Calculated properties

HSE06 hybrid DFT run on ilmenite magnesium titanium trioxide finished: E_f = -3.1 eV atom⁻¹; vs experimental value: formation enthalpy = -1573 kJ/mol (geikielite, rhombohedral, 298 K)
r2SCAN+rVV10 run on Br6 Rb2 S1 (Fm-3m) finished: E_f = -0.9 eV atom⁻¹
r2SCAN+rVV10 run on Ba3 Cl10 Pb2 (Pnma) finished: E_f = -2.4 eV atom⁻¹
r2SCAN+rVV10 run on RbTlCl2 (R-3m) finished: E_f = -1.7 eV atom⁻¹
DFT (PBEsol) run on Ca2 Cu3 Si4 Zn1 (P-4m2) finished: E_f = -0.4 eV atom⁻¹
r2SCAN+rVV10 run on Cu1 La3 Se7 Si1 (P63) finished: E_f = -1.7 eV atom⁻¹
r2SCAN meta-GGA run on BaTiB2O6 (Pmn21) finished: E_f = -3.0 eV atom⁻¹
r2SCAN meta-GGA run on Hg7 O36 Sr5 Ti12 (P-1) finished: E_f = -2.7 eV atom⁻¹